{"formula": "Ba3CoTa2O9", "sg": "P-3m1", "case": "neutral Co-on-Ta antisite, 30-atom cell", "xc": "PBEsol", "average outward breathing displacement of the defect's nearest neighbours [angstrom]": -0.016, "largest host-atom relaxation distance [angstrom]": 0.228}
{"formula": "La5As4S", "sg": "I4/mmm", "xc": "vdW-DF-cx", "near-Fermi-level density of states (DOS, window half-width ≈ 0.2 eV) [states/eV per atom]": 0.238}
{"formula": "Ti2HfGeO8", "sg": "Pm", "case": "neutral hydrogen at an interstitial site (H_{i}), 24 atoms per supercell", "xc": "LDA", "remark": "doubtful: the moment doesn't fit the electron count, so bands are partly filled on this k-mesh", "total magnetic moment per cell [Bohr magnetons]": 0.778, "highest spin magnetic moment among all atomic sites [Bohr magnetons]": 0.201}
{"formula": "Ti2MoAl5 intermetallic", "sg": "P4/mmm", "case": "neutral molybdenum-on-titanium antisite defect (MoTi) (site 2 of 2), 32-atom supercell, referenced to the pure elements", "xc": "r²SCAN+SOC", "defect formation energy [eV]": 0.44}
{"formula": "A15 niobium-germanium", "sg": "Pm-3n", "case": "gold atom occupying a niobium lattice site (AuNb), 1 out of 24", "xc": "MACE-MPA-0 (machine-learned potential)", "substitutional energy [eV]": 0.94}
{"formula": "Pb3S2Se", "sg": "C2/c", "xc": "LDA", "calculated band-gap energy [eV]": 0.34}
{"formula": "Co3Cu", "sg": "R-3m", "case": "(11-20) surface, 3.7 Å film", "xc": "HSE06", "remark": "doubtful: the cells may be in different spin or electronic states, so their differences needn't come from the stated change", "work function [eV]": 4.09}
{"formula": "W2STe3", "sg": "Pmn21", "case": "chlorine atom occupying a sulfur lattice site (ClS), 1 out of 4", "xc": "HSE06", "calculated widest gap in the density of states around EF [eV]": 0.452, "calculated electronic gap between occupied and empty levels [eV]": 0.000}
{"formula": "CoAl5", "sg": "I4/mcm", "case": "neutral Co interstitial, 24-atom cell", "xc": "optB86b-vdW", "near-Fermi-level density of states (DOS, window half-width ≈ 0.4 eV) [states/eV per atom]": 0.361}
{"formula": "MgCd2O3", "sg": "Cmc21", "case": "Ag substituting for Cd, 1 in 12", "xc": "MACE-MPA-0 (machine-learned potential)", "substitutional energy [eV]": 2.40}
{"formula": "KGeCl3", "sg": "P21/m", "case": "In substituting for Ge, 1 in 6", "xc": "r²SCAN+D3(BJ)", "total magnetic moment per cell [Bohr magnetons]": 1, "highest spin magnetic moment among all atomic sites [Bohr magnetons]": 0.260}
{"formula": "calcium platinum oxide Ca2PtO4", "sg": "Pbam", "xc": "PBEsol", "formation energy from the elements [eV/atom]": -2.08}